First-principles data

At the r2SCAN+rVV10 level, a top Zr atom (originally bonded to 6 F; already out on the surface, 6.4 Å from its lattice site) carrying 3 OH (the surface has 3 F fewer) on F-terminated m-ZrO$_2$($\bar{1}$11) (18.0 F nm⁻²) (1.33 nm² supercell with the surface rebuilt) (remark: a state may be metastable; includes a rearrangement of the surface; the surface has many rebuilt forms, and lower ones may exist; the surface is metastable, as it has a lower form) shows a Bader charge of the Zr atom of 2.79 e, a total Bader charge of the ligands of -1.92 e, an outward displacement of the Zr atom of -2.73 Å, a length of the Zr atom's shortest bond to the surface of 2.05 Å and a number of the Zr atom's remaining bonds to the surface of 4.